{"compound": "gas-phase ligand exchange Cu(hfac)(cod) + AlH3 → CuH(cod) + AlH2(hfac)", "system": "cod: 1,5-cyclooctadiene, hfac: hexafluoroacetylacetonate", "method": "ωB97X-D3(BJ)", "first reactant's reacting Cu–O bond length [Å]": 1.99, "Mayer bond order of the first reactant's reacting copper–oxygen bond": 0.80, "Cu Hirshfeld charge (first reactant) [e]": 0.42, "reacting Al-H bond distance in reactant 2 [Å]": 1.59, "Mayer bond order of the second reactant's reacting aluminum–hydrogen bond": 0.95, "net atomic charge of Al in the second reactant from Hirshfeld analysis [e]": 0.49}